Pm-3m ScAl3(100) on P4/nmm BaHfN2(001), fit 2
functional: r²SCAN+rVV10
remark: this method failed a lab check: work of separation
work of separation: 0.582 J/m²

Ag (111)/N-terminated tungsten carbide-type TaN (10−12)
functional: r²SCAN+rVV10
work of separation: 1.24 J/m²
work of adhesion (at most twice the metal's surface energy): 1.24 J/m²
contact angle: 90.0 degrees
spacing: 1.96 Å